1. Si (001) (2×1 phase, H-capped elsewhere), band of the umbrella of SiH3 bonded to Si (one mode per cell) at the reacting site after the step Si2H6(g) → Si2H5* + H* (at the two atoms of one dimer (bare Si and bare Ge)), A<sub>cell</sub> = 2.4 nm²: r2SCAN+rVV10 (remark: not checked against measurements; this method's intensities are noisy on Si and Ge, and weak ones by twofold or more; the product may have lower forms) infrared intensity (per cell, field normal to the surface) 3.0 km/mol
2. amorphous SiO<sub>2</sub> surface model (OH coverage = 4.1 nm⁻²), band of the Si-O stretch of OH bonded to Si (mixed with the motion of the slab's own bonds; the lower in wavenumber of 2 such; one mode per cell) at the reacting site before the step O-H* + SiCl4 → O-SiCl3* + HCl, A<sub>cell</sub> = 1.5 nm²: PBEsol (remark: not checked against measurements; one small patch, and a learned potential made the glass; less sure, as it couples to atoms that were held; rough, from few k-points) infrared intensity (per cell, summed over both in-plane directions) 77 km/mol